Calculated properties

## Zr$_{2}$PtGe [P2$_{1}$/m, #11], (0 1 0) face, 7.8-Å-thick slab
DFT (LDA) results
near-Fermi-level density of states (DOS, window half-width ≈ 0.2 eV): 0.739 states/eV per atom

## SrZn [Pnma]
r²SCAN+D3(BJ)-ATM results
average volume per atom: 30.8 Å³ per atom

## RhNiCuZn [F$\bar{4}$3m, #216], (1 1 0) face, 8.2-Å-thick slab
r²SCAN+rVV10 results
net magnetization: 0.21 μ_B/atom

## ScAg$_{4}$ [I4/m, #87], (1 1 0) face, 9.2-Å-thick slab
hybrid DFT (HSE06) results
vacuum work function: 4.06 eV